crystal; system; method; remark; change in apparent activation energy relative to the clean surface, both measured from the gas phase [eV]
the reaction N2H4* → 2 NH2* on Ir(211) precovered with 1.6 (EtCp) per nm²; 1.82 nm² cell; RPBE//rev-vdW-DF2; the clean surface's cell may differ in width; 0.49
elementary step HCHO* → HCO* + H* on EtCp-covered Rh(111) (1.9 EtCp nm⁻²); supercell area of 1.57 nm²; RPBE//rev-vdW-DF2; the clean surface's cell may differ in width; 0.28
H transfer to the surface (Nb(CH₃)₃Cl₂* → Nb(CH₂)(CH₃)₂Cl₂* + H*) on the Si-terminated NbSi₂(101̄2) slab with a preadsorbed Cl layer of 7.8 atoms nm⁻²; supercell area of 1.53 nm²; r2SCAN+rVV10//rev-vdW-DF2; "the same calculation in rev-vdW-DF2 missed its lab check on clean surfaces' barriers; the layer has a lower arrangement that the search missed; the surface itself rearranges; the layer rearranges into a higher form than its reference, and a lower one may exist; it binds differently on the clean surface"; 2.50
SiH₄* dissociation to SiH₃* + H* over Si-precovered, Si-terminated Mo₃Si(110) (17.7 adatoms/nm²); supercell area of 1.35 nm²; rev-vdW-DF2; "this method missed its lab check on clean surfaces' barriers; the saddle has no imaginary mode on a rigid slab; the search may have missed a lower arrangement of the layer; it binds differently on the clean surface"; 1.58
the reaction SiH(CH3)3* → Si(CH3)3* + H* on Mo(110) precovered with 7.1 CH3 per nm²; 1.12 nm² cell; r2SCAN+rVV10//rev-vdW-DF2; "the same calculation in rev-vdW-DF2 missed its lab check on clean surfaces' barriers; the clean surface's value is doubtful"; 0.40
SiH₃* → SiH₂* + H* on a RuSi(110) slab (CsCl type, Ru/Si-terminated) with a preadsorbed Si coverage of 14.4 nm⁻²; supercell area of 0.97 nm²; optB88-vdW//rev-vdW-DF2; "the same calculation in rev-vdW-DF2 missed its lab check on clean surfaces' barriers; the barrier may be too high, as the path starts above the reactants' lowest state"; 1.01
the reaction Ru(EtCp)(dmpd)* + O* → Ru(cyclo[C(CH2CH3)CCHCHCH])(dmpd)* + OH* on Ru(10-15) precovered with 5.9 O per nm²; 1.69 nm² cell, dmpd: 2,4-dimethylpentadienyl; optB88-vdW//rev-vdW-DF2; "the same calculation in rev-vdW-DF2 missed its lab check on clean surfaces' barriers; the barrier may be far too high, as the path may not begin at the reactant's lowest pose; the layer rearranges into a higher form than its reference, and a lower one may exist; the search may have missed a lower arrangement of the layer; the clean surface was searched harder than the layer; the clean surface's cell may differ in width; it binds differently on the clean surface"; 1.96
reaction Si2H6* → 2 SiH3* on Ni/Si-terminated NiSi(111) precovered with 0.6 iPr-dad per nm²; 1.54 nm² cell, iPr-dad: 1,4-diisopropyl-1,4-diazabutadiene; RPBE//rev-vdW-DF2; "the clean surface's value is doubtful; the clean surface's cell may differ in width"; 0.02